{"formula": "amorphous 2:1:1 indium-gallium-zinc oxide", "case": "O atom (neighbours Zn at 1.90 Å (which has 4 O), Zn at 2.01 Å (4 O), In at 2.17 Å (5 O), In at 2.25 Å (5 O); 2.56 Å from the defect) at an O vacancy holding two H (charge 0; as two H on metals; the missing O was bonded to 1 In, 1 Ga and 2 Zn; nearest metals In at 1.9 Å, Ga at 2.0 Å, Zn at 2.1 Å, Zn at 2.2 Å and Zn at 3.6 Å)", "xc": "LAK ΔSCF on r2SCAN geometries", "remark": "not checked against measurements; a learned potential made the glass", "core-level O 1s binding-energy shift (relative to its element's mean in the defect-free film) [eV]": 0.10}
{"formula": "α-alumina", "case": "oxygen divacancy, charge 0, atom: O with 4 Al at 1.85 to 1.99 Å, 2.5 Å from the defect", "xc": "PBEsol ΔSCF on r2SCAN geometries", "remark": "such values missed their lab check", "core-level O 1s binding-energy shift (relative to the perfect crystal) [eV]": -0.17}
{"formula": "HfO₂/SiO₂ on s-Si₀.₇₅Ge₀.₂₅(001) (pseudomorphic to Si)", "case": "O atom (bonded to 1 Si at 1.71 Å and 3 Hf at 2.27 to 2.33 Å; 2.0 Å into the amorphous HfO2 from the SiO2/HfO2 interface nearest the channel's upper face) in a stack", "xc": "PBEsol ΔSCF on HSE06 geometries", "remark": "atoms' shifts narrowly missed their lab check; one small model of the interface; the alloy is an ordered stand-in; a final state kept from drawing electrons into an empty level; includes this model's interface dipole", "core-level O 1s binding-energy shift (relative to the mean line inside the amorphous SiO2 on the channel's upper face) [eV]": -0.27, "initial-state part of the O 1s shift (relative to the mean line inside the amorphous SiO2 on the channel's upper face) [eV]": 0.60, "final-state (screening) part of the O 1s shift (relative to the mean line inside the amorphous SiO2 on the channel's upper face) [eV]": -0.87}
{"formula": "tetragonal rutile tin dioxide", "case": "pair made of antimony replacing tin and gallium replacing tin, charge 0, atom: O with 1 Sb at 1.98 Å, 1 Ga at 2.08 Å and 1 Sn at 2.08 Å, 2.0 Å from the defect", "xc": "r2SCAN ΔSCF", "remark": "such values missed their lab check", "core-level O 1s binding-energy shift (relative to the perfect crystal) [eV]": 0.04, "initial-state part of the O 1s shift (relative to the perfect crystal) [eV]": 0.12, "final-state (screening) part of the O 1s shift (relative to the perfect crystal) [eV]": -0.08}
{"formula": "monoclinic zirconia", "case": "platinum replacing zirconium, charge 0, atom: O with 1 Pt at 1.98 Å and 2 Zr at 2.08 to 2.12 Å, 2.0 Å from the defect", "xc": "r2SCAN ΔSCF", "remark": "such values missed their lab check", "core-level O 1s binding-energy shift (relative to the same site in the perfect crystal) [eV]": 0.62, "core-level O 1s binding-energy shift (relative to the mean over O's sites in the perfect crystal) [eV]": 0.40, "initial-state part of the O 1s shift (relative to the same site in the perfect crystal) [eV]": 0.90, "final-state (screening) part of the O 1s shift (relative to the same site in the perfect crystal) [eV]": -0.28}
{"formula": "amorphous SiO2 with 4.1 OH per nm²", "case": "O atom (in a molecule with no bond to the surface; bonded to C and Si; accepting an H bond from O; one of 2 alike) of intact adsorbed Si(nPr)(OMe)3, coverage 0.69 per nm²", "xc": "PBEsol ΔSCF on r2SCAN+rVV10 geometries", "remark": "not checked against measurements; one small patch, and a learned potential made the glass; the surface is metastable, as it has a lower form", "core-level O 1s binding-energy shift (relative to O bonded to C and Si in gaseous Si(nPr)(OMe)3) [eV]": 0.32}
{"formula": "monoclinic HfZrO₄ (HZO)", "sg": "No. 7", "case": "pair made of a vacancy on the hafnium sublattice and tungsten replacing hafnium, polar orthorhombic phase, Hf and Zr in alternate (001) planes, charge -2, atom: O with 1 W at 1.77 Å and 1 Zr at 2.29 Å, 1.8 Å from the defect", "xc": "HSE06 ΔSCF on r2SCAN geometries", "remark": "such values missed their lab check", "core-level O 1s binding-energy shift (relative to the same site in the perfect crystal) [eV]": 0.78, "core-level O 1s binding-energy shift (relative to the mean over O's sites in the perfect crystal) [eV]": 0.54}
{"formula": "Si₀.₅Ge₀.₅(100)(2×1) surface with one hydrogen atom bonded to each end of every dimer", "case": "O atom (in CH3O2; bonded to H and C) of reacted HCOOH (turned into CH3O2 (with H from the slab, on Si)), coverage 0.82 per nm²", "xc": "PBEsol ΔSCF on r2SCAN+rVV10 geometries", "remark": "not checked against measurements; one random arrangement of the alloy; other products may be lower", "core-level O 1s binding-energy shift (relative to O bonded to H and C in gaseous HCOOH) [eV]": -3.36}
{"formula": "amorphous 1:4:1 indium-gallium-zinc oxide", "case": "O atom (neighbours Ga at 1.83 Å (which has 5 O), Ga at 1.90 Å (3 O), Ga at 1.92 Å (5 O); 2.64 Å from the defect) at an O vacancy holding one H (charge -1; as H on metal; the missing O was bonded to 1 In and 2 Ga; nearest metals Ga at 1.4 Å, In at 1.9 Å, Ga at 2.1 Å, In at 3.4 Å and Ga at 3.5 Å)", "xc": "HSE06 ΔSCF on r2SCAN geometries", "remark": "not checked against measurements; a learned potential made the glass; metals trap two of the electrons, and in HSE06 such forms are almost never as stable as charge +1; without the cell's charged background, about 0.2 eV higher per unit of positive charge", "core-level O 1s binding-energy shift (relative to its element's mean in the defect-free film) [eV]": -0.46}
{"formula": "amorphous Ga2O3", "case": "O atom (neighbours Ga at 1.80 Å (which has 4 O), Ga at 1.82 Å (4 O), Ga at 2.34 Å (4 O); 3.01 Å from the defect) at an O vacancy (charge 0; the missing O was bonded to 3 Ga; nearest metals Ga at 1.1 Å, Ga at 1.7 Å, Ga at 2.6 Å, Ga at 3.1 Å and Ga at 3.5 Å)", "xc": "LAK ΔSCF on r2SCAN geometries", "remark": "not checked against measurements; a learned potential made the glass", "core-level O 1s binding-energy shift (relative to its element's mean in the defect-free film) [eV]": -0.66}
{"formula": "amorphous ZrO₂ film on amorphous Al₂O₃", "case": "O atom (bonded to 3 Al at 1.75 to 1.93 Å; 1.2 Å from the defect's centre; 3.2 Å into the amorphous Al2O3 from the interface) at an O vacancy (charge +2; 3.1 Å into the amorphous Al2O3 from the interface) in a stack", "xc": "PBEsol ΔSCF on HSE06 geometries", "remark": "atoms' shifts narrowly missed their lab check; one small model of the interface; includes a wider rearrangement of the stack; atoms move off their sites; the defect has rebonded away from its first site; includes this model's interface dipole", "core-level O 1s binding-energy shift (relative to the mean line inside the amorphous ZrO2 without the defect) [eV]": 1.73, "initial-state part of the O 1s shift (relative to the mean line inside the amorphous ZrO2 without the defect) [eV]": 0.63, "final-state (screening) part of the O 1s shift (relative to the mean line inside the amorphous ZrO2 without the defect) [eV]": 1.10}
{"formula": "lanthanum-doped HfO₂/SiO₂ on (001) silicon", "case": "O atom (bonded to 3 Hf at 2.02 to 2.66 Å; 5.3 Å into the amorphous HfO2 from the SiO2/HfO2 interface nearest the channel's upper face) in a stack", "xc": "HSE06 ΔSCF", "remark": "atoms' shifts narrowly missed their lab check; one small model of the interface; includes this model's interface dipole", "core-level O 1s binding-energy shift (relative to the mean line inside the amorphous SiO2 on the channel's upper face) [eV]": -2.52}
{"formula": "a-InGaZnO₄ cooled at a rate of 3 × 10¹² K/s", "case": "O atom (of a hydroxyl; neighbours Ga at 1.84 Å (which has 4 O), Ga at 1.99 Å (3 O); H at 1.017 Å; 1.02 Å from the defect) at interstitial H (charge -1; as a hydroxyl; nearest metals Ga at 2.4 Å, Ga at 2.4 Å, Zn at 2.5 Å, In at 3.1 Å and In at 3.2 Å)", "xc": "LAK ΔSCF on r2SCAN geometries", "remark": "a learned potential made the glass; metals trap two of the electrons, and in HSE06 such forms are almost never as stable as charge +1; includes a lasting rearrangement of the glass; without the cell's charged background, about 0.2 eV higher per unit of positive charge", "core-level O 1s binding-energy shift (relative to its element's mean in the defect-free film) [eV]": 1.04}
{"formula": "clean NiAl(110)", "case": "O atom (in CO; bonded to C) of reacted Ni(CO)4 (split into C3NiO3 (on Al and Ni) and CO (on Ni)), coverage 1.08 per nm²", "xc": "RPBE ΔSCF on r2SCAN+rVV10 geometries", "remark": "not checked against measurements; other products may be lower", "core-level O 1s binding-energy shift (relative to O bonded to C in gaseous Ni(CO)4, after adding the adsorbate-free surface's work function) [eV]": -3.13}
{"formula": "amorphous SiO₂ film on amorphous InGaZnO₄", "case": "O atom (bonded to 1 Sn at 1.92 Å and 2 In at 2.15 to 2.18 Å; bonded to the added Sn; 1.1 Å into the amorphous InGaZnO4 from the interface) at Sn on Ga's site with added H (charge +2; 3.1 Å into the amorphous InGaZnO4 from the interface) in a stack", "xc": "PBEsol ΔSCF on HSE06 geometries", "remark": "atoms' shifts narrowly missed their lab check; one small model of the interface", "core-level O 1s binding-energy shift (relative to the same atom without the defect) [eV]": 0.86, "initial-state part of the O 1s shift (relative to the same atom without the defect) [eV]": 0.97, "final-state (screening) part of the O 1s shift (relative to the same atom without the defect) [eV]": -0.11}
{"formula": "amorphous In-Ga-Zn oxide (In:Ga:Zn = 5:1:6)", "case": "O atom (of those within 4 Å) whose 1s level changes most at an O vacancy holding one H (charge +1)", "xc": "HSE06 ΔSCF on r2SCAN geometries", "remark": "not checked against measurements; a learned potential made the glass; without the cell's charged background, about 0.2 eV higher per unit of positive charge; some sites include a lasting rearrangement of the glass", "core-level O 1s binding-energy shift (relative to its element's mean in the defect-free film, mean over 12 sites) [eV]": 0.12, "core-level O 1s binding-energy shift (relative to its element's mean in the defect-free film, lowest of 12 sites) [eV]": -0.68, "core-level O 1s binding-energy shift (relative to its element's mean in the defect-free film, highest of 12 sites) [eV]": 0.84}
{"formula": "amorphous 3:1:2 indium-gallium-zinc oxide", "case": "O atom (neighbours Ga at 1.82 Å (which has 4 O), Zn at 1.91 Å (4 O), In at 2.13 Å (6 O)), defect-free, quenched sample 7", "xc": "r2SCAN ΔSCF", "remark": "not checked against measurements; a learned potential made the glass", "core-level O 1s binding-energy shift (relative to its element's mean in the defect-free film) [eV]": 0.13}
{"formula": "amorphous In-Ga-Zn oxide (In:Ga:Zn = 3:1:1)", "case": "O atom (neighbours Ga at 1.87 Å (which has 4 O), Ga at 1.91 Å (4 O), In at 2.22 Å (6 O), In at 2.46 Å (6 O); 2.22 Å from the defect) at an O vacancy (charge +2; the missing O was bonded to 1 In and 2 Ga; nearest metals Ga at 2.0 Å, In at 2.1 Å, Ga at 2.3 Å, Zn at 2.7 Å and In at 3.4 Å)", "xc": "HSE06 ΔSCF on r2SCAN geometries", "remark": "not checked against measurements; a learned potential made the glass; without the cell's charged background, about 0.2 eV higher per unit of positive charge", "core-level O 1s binding-energy shift (relative to its element's mean in the defect-free film) [eV]": 0.97}
{"formula": "bare W(110)", "case": "O atom (bonded to C, and to 3 W of the surface) of intact adsorbed acetone, coverage 0.88 per nm²", "xc": "PBEsol ΔSCF on r2SCAN+rVV10 geometries", "remark": "not checked against measurements", "core-level O 1s binding-energy shift (relative to O bonded to C in gaseous acetone, after adding the adsorbate-free surface's work function) [eV]": -0.89}
{"formula": "amorphous HfO₂ film on amorphous InGaZnO₄", "case": "O atom (bonded to 2 Ga at 1.84 to 1.88 Å and 1 In at 2.07 Å; 4.5 Å from the defect's centre; 4.3 Å into the amorphous InGaZnO4 from the interface) at an O vacancy (charge +2; 6.5 Å into the amorphous InGaZnO4 from the interface) in a stack", "xc": "PBEsol ΔSCF on HSE06 geometries", "remark": "atoms' shifts narrowly missed their lab check; one small model of the interface", "core-level O 1s binding-energy shift (relative to the mean line inside the amorphous InGaZnO4 without the defect) [eV]": 0.45, "initial-state part of the O 1s shift (relative to the mean line inside the amorphous InGaZnO4 without the defect) [eV]": 0.15, "final-state (screening) part of the O 1s shift (relative to the mean line inside the amorphous InGaZnO4 without the defect) [eV]": 0.30}
{"formula": "a-GaZnO (Ga:Zn = 2:1)", "case": "O atom (neighbours Ga at 1.87 Å (which has 5 O), Ga at 1.92 Å (3 O), Zn at 1.93 Å (4 O); 3.07 Å from the defect) at an O vacancy (charge 0; the missing O was bonded to 3 Ga; nearest metals Ga at 1.6 Å, Ga at 1.7 Å, Ga at 2.4 Å, Ga at 2.8 Å and Zn at 3.1 Å)", "xc": "LAK ΔSCF on r2SCAN geometries", "remark": "not checked against measurements; a learned potential made the glass; includes a lasting rearrangement of the glass", "core-level O 1s binding-energy shift (relative to its element's mean in the defect-free film) [eV]": -1.17}
{"formula": "amorphous Al₂O₃ film on amorphous InGaZnO₄", "case": "O atom (bonded to 3 Al at 1.80 to 1.98 Å; 4.7 Å from the defect's centre; 1.2 Å into the amorphous Al2O3 from the interface) at an O vacancy (charge +2; 2.0 Å into the amorphous Al2O3 from the interface) in a stack", "xc": "PBEsol ΔSCF on HSE06 geometries", "remark": "atoms' shifts narrowly missed their lab check; one small model of the interface; includes a wider rearrangement of the stack; not converged with the cell's size", "core-level O 1s binding-energy shift (relative to the same atom without the defect) [eV]": 1.21, "initial-state part of the O 1s shift (relative to the same atom without the defect) [eV]": 1.08}
{"formula": "nitrided 4H-SiC(11-20)/SiO₂ stack", "case": "O atom (bonded to 2 Si at 1.61 to 1.63 Å with an angle of 156°; 5.4 Å into the amorphous SiO2 from the interface) in a stack", "xc": "r2SCAN ΔSCF on HSE06 geometries", "remark": "atoms' shifts narrowly missed their lab check; one small model of the interface", "core-level O 1s binding-energy shift (relative to the mean line inside the amorphous SiO2) [eV]": 0.16}
{"formula": "hydroxylated anatase TiO2(001), with 4.7 terminal OH per nm²", "case": "O atom (bonded to H and C, and to Ti of the surface) of intact adsorbed iPrOH, coverage 0.78 per nm²", "xc": "HSE06 ΔSCF on r2SCAN+rVV10 geometries", "remark": "not checked against measurements; the real surface's full reconstruction is left out", "core-level O 1s binding-energy shift (relative to O bonded to H and C in gaseous iPrOH) [eV]": 0.38}
{"formula": "monoclinic HfO₂(010) slab contacted on both sides by TiN(001), with a surplus of 7.5 O atoms nm⁻²", "case": "O atom (bonded to 1 Si at 1.73 Å and 3 Hf at 2.26 to 2.27 Å; bonded to the added Si; 4.4 Å into the monoclinic HfO2(010) from the electrode's outer plane) at Si on Hf's site (3.4 Å into the monoclinic HfO2(010) from the electrode's outer plane) in a stack", "xc": "PBEsol ΔSCF on r2SCAN geometries", "remark": "atoms' shifts narrowly missed their lab check; one small model of the interface; the shift's zero is unsure by a few tenths of an eV", "core-level O 1s binding-energy shift (relative to the mean line 3 to 5.5 Å from the metal in the monoclinic HfO2(010) without the defect) [eV]": 1.03, "initial-state part of the O 1s shift (relative to the mean line 3 to 5.5 Å from the metal in the monoclinic HfO2(010) without the defect) [eV]": 0.71, "final-state (screening) part of the O 1s shift (relative to the mean line 3 to 5.5 Å from the metal in the monoclinic HfO2(010) without the defect) [eV]": 0.32}
{"formula": "SiO2 on relaxed Si0.5Ge0.5(001)", "case": "O atom (bonded to 2 Si at 1.62 to 1.68 Å with an angle of 117°; 3.1 Å from the defect's centre; 0.4 Å into the amorphous SiO2 from the interface) at a Ge dangling bond (backed by two Si and one Ge) (charge 0; spin moment 1 μB; 1.4 Å into the Si0.5Ge0.5 from the interface) in a stack", "xc": "HSE06 ΔSCF", "remark": "atoms' shifts narrowly missed their lab check; one small model of the interface; the alloy is an ordered stand-in; the mean of any spin-split line", "core-level O 1s binding-energy shift (relative to the same atom without the defect) [eV]": -0.03}
{"formula": "a-Al₂O₃/(-201) β-Ga₂O₃ heterostructure", "case": "O atom (bonded to 3 Ga at 1.78 to 1.94 Å; 2.9 Å from the defect's centre; 1.3 Å into the β-Ga2O3 from the interface) at an O vacancy with added F (charge +1; 1.1 Å into the β-Ga2O3 from the interface) in a stack", "xc": "PBEsol ΔSCF on HSE06 geometries", "remark": "atoms' shifts narrowly missed their lab check; one small model of the interface; the glass has partly ordered", "core-level O 1s binding-energy shift (relative to the same atom without the defect) [eV]": 0.52, "initial-state part of the O 1s shift (relative to the same atom without the defect) [eV]": 0.51, "final-state (screening) part of the O 1s shift (relative to the same atom without the defect) [eV]": 0.01}
{"formula": "amorphous Ga-Zn oxide (Ga:Zn = 5:1)", "case": "O atom (neighbours Ga at 1.88 Å (which has 4 O), Ga at 1.91 Å (6 O), Zn at 1.94 Å (4 O); 2.53 Å from the defect) at interstitial H (charge -1; as H on metal; nearest metals Ga at 1.5 Å, Ga at 2.0 Å, Ga at 3.2 Å, Zn at 3.3 Å and Ga at 3.6 Å)", "xc": "LAK ΔSCF on r2SCAN geometries", "remark": "not checked against measurements; a learned potential made the glass; usually not the lowest form at this charge; includes a lasting rearrangement of the glass; without the cell's charged background, about 0.2 eV higher per unit of positive charge", "core-level O 1s binding-energy shift (relative to its element's mean in the defect-free film) [eV]": -0.90}
{"formula": "periclase (magnesium oxide)", "case": "pair made of a vacancy on the oxygen sublattice and nitrogen replacing oxygen, charge -1, atom: O with 6 Mg at 2.06 to 2.15 Å, 3.0 Å from the defect", "xc": "PBEsol ΔSCF on r2SCAN geometries", "remark": "such values missed their lab check", "core-level O 1s binding-energy shift (relative to the perfect crystal) [eV]": -0.61}
{"formula": "SiO2 on the polar faces of GaN", "case": "O atom (bonded to 3 Si at 1.76 to 1.84 Å; 2.8 Å from the defect's centre; 2.9 Å into the amorphous SiO2 from the interface at the Ga face (0001) of GaN) at an O vacancy (charge +2; 4.4 Å into the amorphous SiO2 from the interface at the Ga face (0001) of GaN) in a stack", "xc": "PBEsol ΔSCF on HSE06 geometries", "remark": "atoms' shifts narrowly missed their lab check; one small model of the interface; includes a wider rearrangement of the stack; atoms move off their sites; the defect has rebonded away from its first site", "core-level O 1s binding-energy shift (relative to the same atom without the defect) [eV]": 2.21, "initial-state part of the O 1s shift (relative to the same atom without the defect) [eV]": 2.38, "final-state (screening) part of the O 1s shift (relative to the same atom without the defect) [eV]": -0.17}
{"formula": "amorphous 1:3:6 indium-gallium-zinc oxide", "case": "O atom (of a hydroxyl; neighbours Ga at 1.86 Å (which has 4 O), Zn at 1.91 Å (4 O); H at 1.005 Å; 1.0 Å from the defect) at interstitial H (charge +1; as a hydroxyl; nearest metals Zn at 2.4 Å, Ga at 2.5 Å, Zn at 2.6 Å, Zn at 2.8 Å and Zn at 2.9 Å)", "xc": "HSE06 ΔSCF on r2SCAN geometries", "remark": "a learned potential made the glass; without the cell's charged background, about 0.2 eV higher per unit of positive charge", "core-level O 1s binding-energy shift (relative to its element's mean in the defect-free film) [eV]": 1.44}
{"formula": "glassy In₂O₃", "case": "O atom (neighbours In at 2.08 Å (which has 5 O), In at 2.09 Å (6 O), In at 2.21 Å (5 O); 3.61 Å from the defect) at an O vacancy (charge 0; the missing O was bonded to 3 In; nearest metals In at 1.9 Å, In at 2.4 Å, In at 3.1 Å, In at 3.7 Å and In at 3.8 Å)", "xc": "LAK ΔSCF on r2SCAN geometries", "remark": "not checked against measurements; a learned potential made the glass; the structure isn't a minimum in HSE06; it may ionize in a larger cell; includes a lasting rearrangement of the glass", "core-level O 1s binding-energy shift (relative to its element's mean in the defect-free film) [eV]": -0.33}